Calculated properties

r2SCAN ΔSCF on r2SCAN+rVV10 geometries predicts that a Si atom (in C3H9Si; bonded to 3 C, and to N of the surface) of the adsorbed product of the step SiMe3(NMe2) → SiMe3* + NMe2* on bare TiN(100) (coverage 0.86 per nm²) (remark: not checked against measurements; the product may have lower forms) has an initial-state part of the Si 2p3/2 shift (relative to Si bonded to N and 3 C in gaseous SiMe3(NMe2), after adding the adsorbate-free surface's work function) of 0.65 eV.

ωB97X-D3(BJ) predicts that the gas-phase reaction HfCpCl3 + Si(OOH)(OSiH3)3 → Hf(OOSi(OSiH3)3)CpCl2 + HCl (second reactant: a molecular model of a hydroperoxide; surface modeled: silica) has a distance between the newly bonded H and Cl atoms in the second product of 1.28 Å and a Mayer bond order between the newly bonded H and Cl atoms in the second product of 0.99.